Calculated properties

We ran DFT-PBEsol on La4S3OTe2 (C222) (remark: doubtful: the cell and its end members may not have kept one structure) and found that its energy of mixing from La2O2Te and La2S2Te in the I4/mmm structure is 84.39 meV/atom.